Simulation summary

Q: What does r²SCAN give for Na$_{4}$NpSe$_{5}$ (space group I4/m)?
A: The bulk modulus is 27 GPa.

Q: What does the study of adsorption in HSE06+D4 (starting from r2SCAN's structures) give for the SrPt$_{2}$Al$_{3}$(20-1) surface (space group C2/m)?
A: The energy of adsorption of OH from the D4-corrected HSE06 hybrid functional is -1.74 eV, the Cl adsorption energy (HSE06+D4) is -2.34 eV and the E$_{ads}$(Cl) − E$_{ads}$(OH) (HSE06+D4) is -0.60 eV.

Q: What does r2SCAN+U give for the rhombohedral BiFeO$_{3}$(02-21) surface?
A: The CO adsorption energy at a metal or metalloid cation site is -0.35 eV.

Q: What does HSE give for Cu$_{2}$GeTeS$_{2}$ (space group Cm)?
A: The mean atomic volume is 21.2 Å3/atom.